Simulation summary

r2SCAN predicts that cubic Ba$_{2}$MgSn intermetallic in Fm$\bar{3}$m has a C$_{11}$ of 35.1 GPa, a C$_{12}$ of 18.3 GPa and a C$_{44}$ of 22.9 GPa.

r2SCAN gives orthorhombic HfVMo intermetallic in Imma a principal EFG component V$_{zz}$ at the Hf site of -0.86 ×10²¹ V/m², a Hf-site field-gradient asymmetry parameter of 0.03, an unsigned quadrupole coupling constant (QCC) of Hf of 70.4 MHz, a highest pure quadrupole resonance frequency of hafnium of 15.1 MHz, a principal EFG component V$_{zz}$ at the V site of -1.00 ×10²¹ V/m² and a V-site field-gradient asymmetry parameter of 0.19.

HSE06 gives trigonal W$_{3}$Te$_{4}$S$_{2}$ in P3m1 a calculated electronic band gap E$_{g}$ with SOC included of 0.00 eV.

r2SCAN gives hexagonal samarium ruthenium boride (SmRu$_{3}$B$_{2}$) in P6/mmm (remark: 4f levels left out) a calculated electronic band gap of 0.00 eV.